Computed values

Q: What does PET-OMAD-S (machine-learned potential) give for the HfMo2Si4Ti(100) surface [#12] (18.8 Å film)?
A: The surface energy σ is 2.41 J m⁻².

Task: estimate the PBE result for the BCa3N3(110) surface [#123] (7.6 Å film).
Answer: surface energy σ 0.58 J m⁻²

Q: What does LDA give for the AgTi3(0001) surface [#194] (4.8 Å film) (remark: doubtful: it includes the strain energy of another functional's geometry)?
A: The surface energy σ is 1.92 J m⁻².

Q: What does PBEsol give for the rhodium(III) oxide(0001) surface [#167] (9.2 Å film)?
A: The surface energy σ is 1.46 J m⁻².

Task: estimate the PBE result for the AlCNbTi(11-20) surface [#186] (7.7 Å film).
Answer: surface energy σ 2.55 J m⁻²

Q: What does vdW-DF give for the ordered Ga0.5Al0.5N(11-20) surface [#156] (6.3 Å film) (remark: doubtful: it includes the strain energy of another functional's geometry)?
A: The surface energy σ is 2.12 J m⁻².

Q: What does WC give for the ordered Hf0.5Zr0.5N(11-20) surface [#187] (7.9 Å film) (remark: doubtful: it includes the strain energy of another functional's geometry)?
A: The surface energy σ is 2.92 J m⁻².

Q: What does PBEsol give for the (001) surface of Ru3Co [C2/m] (13.7 Å film)?
A: The surface energy σ is 3.28 J m⁻².

Q: What does PET-OMAD-S (machine-learned potential) give for the GeSi5W3(100) surface [#42] (4.6 Å film)?
A: The surface energy σ is 2.16 J m⁻².

Q: What does PBE give for the Pb6S3SeTe2(100) surface [#12] (6.6 Å film)?
A: The surface energy σ is 0.42 J m⁻².

Q: What does PBEsol give for the (010) surface of CoNiCuAl3 [Amm2] (8.2 Å film)?
A: The surface energy σ is 1.68 J m⁻².

Q: What does r²SCAN+D3(BJ)-ATM+SOC give for the TaZr(010) surface [#65] (9.5 Å film)?
A: The surface energy σ is 1.93 J m⁻².